| crystal | symmetry | system | theory | remark | result |
|---|---|---|---|---|---|
| aqueous [Ce(C2H3O3)(H2O)7]²⁺ | - | dodecahedral, doublet, ligand bound by 1 carboxyl O, protonated at alcohol O; ligand, in any protonation state: glycolate | ωB97M-V/SMD//B3LYP-D4 with no outer waters | - | intrinsic atomic orbital partial charge on cerium 1.54 e; intrinsic atomic orbital charge on the glycolate ligand -0.64 e; IAO group charge averaged over the water ligands 0.16 e; IAO charge on the most positive H 0.431 e; atomic spin population of cerium 1.01 |
| Ir(111) surface with a (2×2) overlayer of O in fcc hollows at 0.25 ML coverage | - | band of the antisymmetric deformation of CH3 bonded to C (mixed with the bend of CH bonded to two C and Ru; 2 modes per cell) at the reacting site after the step Ru(EtCp)2 → C14H17Ru* + H* (Ru(EtCp)2 dissociates at a C-H bond of an ethyl's CH3), lateral cell size 1.0 nm² | DFT (PBEsol) | such values missed their lab check in r2SCAN+rVV10; the product may have lower forms | mean harmonic wavenumber weighted by IR intensity 1417 cm^-1 |
| aqueous-phase reaction ScCl2(H2O)-NHSc(OH)2(H2O) + H2O2 breaking the Sc-N bond but not the O-O bond of H2O2 (cluster model of ScN) | - | 3 added explicit waters, c(etchant) = 1 mol/L, via initial addition of the new group to the metal | ωB97M-V/SMD//B3LYP-D4 | this method missed its lab check; rough, as its top isn't a saddle; the metal has fewer neighbors than in many solids, so may react far more easily than its film; the metal may hold too few waters; ωB97M-V's barriers on metals are below measured ones; forms with a further bridge, which can be much lower, were left out | overall free-energy barrier ΔG‡ (25 °C, largest climb from the reactants or any earlier minimum) 60.6 kJ/mol; log10 k (Eyring, per bond, k in s⁻¹, 25 °C, 1 M etchant) 2.2 |
| AlSb | F-43m | primary knock-on aluminum atom, struck atom coordinated to 4 Sb, 144 atoms per cell, 0 K, momentum transfer along [0.27 -0.77 1], 48° off the direction to a bonded atom, Al lying 4.2 Å downrange at a lateral offset of 1.1 Å | r2SCAN molecular dynamics | not checked against measurements | displacement threshold energy E_d for creating a stable defect of any kind 9.52 eV; threshold displacement energy for Frenkel pair formation (not necessarily involving the struck atom) 9.52 eV |
| hydroxylated α-cristobalite SiO2(101) (single silanols, 4.9 OH/nm²) | - | band of the Si-O stretch of OH bonded to Hf and Si (mixed with the bend of OH bonded to Si; motion of the slab's own bonds; 2 modes per cell) at the reacting site after the step O-HfCl3* + H2 → O-HfHCl2* + HCl (earlier: HfCl4 binds at O-H and loses Cl as HCl), lateral cell size 1.6 nm² | DFT (PBEsol) | such values missed their lab check in r2SCAN+rVV10; the product may have lower forms; less sure, as it couples to atoms that were held | mean harmonic wavenumber weighted by IR intensity 815 cm^-1 |
| Zr at the (21-31) twin boundary in hcp Ru | - | one solute atom per 0.93 nm² | DFT (PBEsol) | only its sign in r2SCAN was checked against measurements | Rice-Wang change in work of separation per solute atom, solute at its most stable site on either fracture surface (negative if embrittling) -0.87 eV |
| In-Zn-O in the amorphous phase (In:Zn at. ratio 5:1) | - | In atom (bonded to 5 O and 1 H; to 5 O without the defect; 2.13 Å from the defect) at interstitial H (charge -1; as H on metal; nearest metals In at 1.8 Å, In at 2.1 Å, In at 2.8 Å, In at 3.1 Å and In at 3.2 Å) | DFT (r2SCAN) | not checked against measurements; a learned potential made the glass; usually not the lowest form at this charge; without the cell's charged background, about 0.2 eV higher per unit of positive charge; with the core hole its sign may differ | In 1s BE shift (initial state only) vs. mean In BE of the defect-free film 0.04 eV; initial-state chemical shift of the In 1s XPS binding energy from the same atom's defect-free value -0.33 eV |
| SiH2I2 on a Si(100)-(2×1) slab whose dimers each hold one NH2 and one H, with all NH2 on the same side of the row | - | coverage 0.85 per nm², reacted: split into SiH2I (on N) and I (unbound), 1 I-Si bond opened | HSE06-D3//r2SCAN+rVV10 | not checked against measurements; other products may be lower | reactive adsorption energy from the gas (negative if exothermic) -0.99 eV |
| monoclinic ZrO2 | P21/c | substitutional N on the O site, 3-fold Zr-coordinated O site, mean distance 2.09 Å, total magnetic moment 1 μB for q = +2 and 0 μB for q = +1, metastable configuration for q = +2 | hybrid DFT (HSE06) | one charge is never the lowest (negative U); such barriers missed their lab check, and real ones can be far lower | classical thermal barrier for electron capture from the 1D configuration-coordinate model, starting charge state +2 1.20 eV; electron capture barrier from Marcus theory (initial charge state +2) 1.01 eV |
| gas-phase reaction MoO2I2 + H2O2 → MoO2(OOH)I + HI | - | - | ωB97M-V//ωB97X-D3(BJ) | this method missed its lab check on transition metals' reaction enthalpies | enthalpy change of the reaction at 298 K 10.6 kJ/mol; ΔG of reaction at 100 °C and 1 bar 14.9 kJ/mol; ΔG of reaction at 200 °C and 1 bar 15.8 kJ/mol; ΔG of reaction at 300 °C and 1 bar 16.5 kJ/mol; ΔG of reaction at 400 °C and 1 bar 17.1 kJ/mol |
| wurtzite AlN | P63mc | substitutional Sc on the Al site paired with substitutional Li on the Al site, charge 0, spin 1, about Cs symmetry, nucleus: Sc with 5 N at 2.02 to 2.88 Å, part of the defect, 4.42 Å from the atom with the most spin | PBEsol on HSE06 geometries | not checked against measurements | e²qQ/h of ⁴⁵Sc -14.7 MHz |
| aqueous Si-Si bond oxidation reaction Si(OH)3-SiH(SiH3)2 + H2O2 (cluster model of silicon) | - | stepwise oxidation mechanism, 3 additional explicit waters, etchant concentration 1 mol/L | ωB97M-V/SMD//B3LYP-D4 | this method missed its lab check | ΔG of the reactant complex vs. separated reactants (25 °C) 17.8 kJ/mol; relative Gibbs energy of intermediate 1 (adduct, 25 °C, separated reactants = 0) 75.4 kJ/mol; Gibbs free energy of the second transition state (H transfer) relative to the separated reactants at 25 °C 77.5 kJ/mol; Gibbs free energy of the second intermediate (adduct) relative to the separated reactants at 25 °C 53.3 kJ/mol; Gibbs energy of the third transition state relative to the separated reactants (Si-O forms, Si-Si breaks, O-O breaks and 2 H transfers, 25 °C) 103.0 kJ/mol; ΔG of the product complex vs. separated reactants (25 °C) -514.2 kJ/mol |
| amorphous In-Ga-Zn-O (In:Ga:Zn = 3:2:1) | - | O atom (bonded to 3 In and 1 Zn; 3.24 Å from the defect) at an O vacancy holding one H (charge +1; as H on metal; the missing O was bonded to 1 In, 1 Ga and 1 Zn; nearest metals Ga at 1.8 Å, Zn at 1.9 Å, In at 2.3 Å, Ga at 3.2 Å and Ga at 3.5 Å) | LAK on r2SCAN geometries | such values missed their lab check; a learned potential made the glass | C_Q(¹⁷O) 2.85 MHz |
| antipolar orthorhombic (Pbca) HfO2 with Sc on 9.38% of the cation sites and P on 9.38% of the cation sites | - | stress-free, one quasi-random Hf26Sc3P3O64 cell | r2SCAN+rVV10 | - | Bader charge of Sc (average) 2.14 e; Bader charge of Hf (average) 2.72 e; Bader charge of P (average) 3.85 e; Bader charge of O (average) -1.39 e |
| Ni | Fm-3m | unsupported Ø 0.87 nm nanowire with [110] axial orientation, made, 14 atoms in one repeat length | DFT (PBEsol) | - | largest local magnetic moment on any atom 0.71 Bohr magnetons; minimum atomic magnetic moment m_min (negative when opposite to the largest moment) 0.68 Bohr magnetons; signed sum of atomic magnetic moments in the 14-atom cell 9.68 Bohr magnetons |
| Mo(110)-(2×1)-O (θ = 1/2, 3-fold hollow sites) | - | C atom (in C6H18HfN3; bonded to 3 H and N; one of 6 alike) of reacted Hf(NMe2)4 (split into C6H18HfN3 (on Mo and O) and C2H6N (on Mo)), areal coverage of 0.89 per square nanometer | RPBE ΔSCF on r2SCAN+rVV10 geometries | not checked against measurements; other products may be lower | core-level C 1s binding-energy shift (relative to C bonded to 3 H and N in gaseous Hf(NMe2)4, a mean over 8 such atoms, after adding the adsorbate-free surface's work function) -0.68 eV |
| 3C-SiC | - | H interstitial paired with substitutional P on the Si site, 3C polytype, q = +1, S = 1/2, near-C3v symmetry | DD-PBE0 on HSE06 geometries | this charge is never the stable one | total spin-up minus spin-down population of the C atoms 0.31 electrons; total spin-up minus spin-down population of the H atoms 0.04 electrons; total spin-up minus spin-down population of the P atoms 0.35 electrons; total spin-up minus spin-down population of the Si atoms 0.30 electrons |
| rhombohedral BaTiO3 | - | substitutional Zr on the Ti site | r2SCAN with HSE06 band edges | - | single stable charge state of the dopant 0.00 e |
| the reaction H2O* + O* → 2 OH* on Rh(211) precovered with 7.5 O per nm² | - | 1.07 nm² cell | harmonic transition-state theory on rev-vdW-DF2 | this method missed its lab check on clean surfaces' barriers; the layer rearranges into a higher form than its reference, and a lower one may exist | log10 of the forward reaction rate per site in s⁻¹ at unit coverages and 200 °C 11.3; log10 of the forward reaction rate per site in s⁻¹ at unit coverages and 300 °C 11.5; log10 of the forward reaction rate per site in s⁻¹ at unit coverages and 400 °C 11.5; log10(k_rev/s⁻¹) at 300 °C, per site at unit coverages 5.8 |
| RhAl | Pm-3m | one S atom captured by the Rh monovacancy, S coordination: 8 Al + 5 Rh, vacancy E_f included, S ref.: H2S with H2 evolved, Rh ref.: pure element | r2SCAN+rVV10 on rescaled r2SCAN geometries | not checked against measurements | solution energy E_sol excluding zero-point energy 4.11 eV; dissolution energy with r2SCAN zero-point correction 4.01 eV |
| uncoated wurtzite-phase ZnO (10-10) | - | ordered monolayer of the thiol C7H8S (R-SH → RS* + H*, R = benzyl, H* on a surface anion), Γ = 2.39 molecules nm⁻², 2/cell | r2SCAN+rVV10 on rev-vdW-DF2 geometries | not checked against measurements | SAM formation energy per molecule vs the unfunctionalized surface and gas-phase precursor (negative if exothermic) -2.65 eV |
| reaction H2O* + O* → 2 OH* on Si-terminated TaSi2(10-12) precovered with 11.8 O per nm² | - | simulation cell of 1.53 nm² in the surface plane | RPBE//rev-vdW-DF2 | the surface itself rearranges; the layer rearranges into a lower form than its reference; the layer has a lower arrangement that the search missed; the barrier may be too low, as DFT didn't follow the whole path | activation energy relative to the separately adsorbed reactants 0.75 eV; reverse activation barrier from the separately adsorbed products 2.40 eV |
| interstitial F at the coincidence interface of Si-terminated CoSi2(111) with bcc Ta(110) | - | one solute atom per 1.22 nm², matched at 5:8 surface cells, rotated by 24.7°, Ta strained by 0.5% and -1.5% | DFT (PBEsol) | not checked against measurements; an idealized interface, with no sites tried inside the Ta | segregation energy from its most stable form, which pushes one Co off its site into an interstice, in bulk CoSi2 (negative if bound) (most stable site) -0.97 eV |
| NbN | Fm-3m | fully relaxed (111)[-1-12] shear deformation | RPBE | the same calculation in r2SCAN missed its lab check; in r2SCAN the structure is unstable, or nearly so, even before it's strained; earlier instabilities weren't tested | ideal shear strength (first maximum of the true stress) 21.4 GPa |
| F-terminated m-ZrO2(-111) (18.0 F nm⁻²) | - | top Zr atom (originally bonded to 6 F; already out on the surface, 6.4 Å from its lattice site) carrying 1 Cl (the surface has 1 F fewer), after surface restructuring, in a cell of 1.33 nm² | r2SCAN+rVV10 | the surface has many rebuilt forms, and lower ones may exist; the surface is metastable, as it has a lower form | Bader charge q of the zirconium atom 2.74 e; outward movement of the Zr atom 0.00 Å; shortest Zr–surface bond length 2.20 Å; number of remaining Zr–surface bonds 3 |
| the reaction Cu(P(CH3)3)(Cp)* → Cu(Cp)* + P(CH3)3* on Al-terminated θ-CuAl2(001) precovered with 6.0 C2H5 per nm² | - | 1.83 nm² cell | harmonic transition-state theory on rev-vdW-DF2 | this method missed its lab check on clean surfaces' barriers; the surface itself rearranges; the layer rearranges into a higher form than its reference, and a lower one may exist; the search may have missed a lower arrangement of the layer; getting through the layer probably has a higher barrier; may be too fast, as any rise to the separated fragments isn't counted | log10(reaction probability per collision from the gas) at 300 °C, site blocking by the layer ignored -17.5 |
| rhombohedral YOF | R-3m | interstitial Pd | G0W0@r2SCAN + r2SCAN relaxation energies | a lower state may be missing; less sure for a partly filled d or f shell; an unsure finite-size correction; the host's gap may be too narrow; not converged with the cell's size; not checked against measurements | trap level E_t − E_v (3+/2+) 1.69 eV |
| MoO2Cl2 + HCOOH → MoO(HCOO)(OH)Cl2 (addition, gas phase) | - | - | PBE0-D3(BJ)//ωB97X-D3(BJ) | not checked against measurements | ΔH‡(298 K) relative to separated reactants on the singlet surface 5.7 kJ/mol |
| rutile GeO2 | P42/mnm | W interstitial, in the most stable geometry along its diffusion pathway | DFT (PBEsol) | a rival form or path lies close; not checked against measurements | relaxation volume (charge state +3, electron reservoir at the VBM) 31.5 Å³; relaxation volume in charge state +3 with the Fermi level at the conduction band minimum 56.2 Å³ |
| amorphous In-Ga-Zn oxide (In:Ga:Zn = 3:1:1) | - | O atom (bonded to 3 In and 1 Zn; 3.24 Å from the defect) at an O vacancy with one H 3.9 Å away (charge +1; as H on metal; the missing O was bonded to 1 In and 3 Zn; the metals nearest to the vacant site are Zn at 2.0 Å, Zn at 2.1 Å, Zn at 2.4 Å, In at 2.5 Å and In at 3.0 Å) | DFT (r2SCAN) | such values missed their lab check; a learned potential made the glass | C_Q(¹⁷O) -2.06 MHz; quadrupolar asymmetry 0.31 |
| an O vacancy near the interface of Hf0.5Zr0.5O2/SiO2 on Si(001) | - | 1.7 Å into the amorphous Hf0.5Zr0.5O2 from interface 2, the first interface of SiO2 with Hf0.5Zr0.5O2, at a site bonded to 3 Hf, Fermi level at the VBM of Si, against O2 molecules | HISS | one site in one model; not checked against measurements | defect formation energy in charge state +1 5.32 eV; defect formation energy in charge state 0 6.15 eV |
| fifth transition state in the aqueous cleavage of the Si-N bond of Si(NH2)2-NH in the ring Si(NH2)2NH(SiH2NH)3 (a cluster model of silicon nitride) by water (helped by H3PO4) | - | 3 further explicit waters, etchant at 1 mol/L, associative path; at this point: Si-O breaks | B3LYP-D4/C-PCM | - | Si–N(leaving group) distance 1.774 Å; imaginary frequency (absolute value) 46 cm^-1 |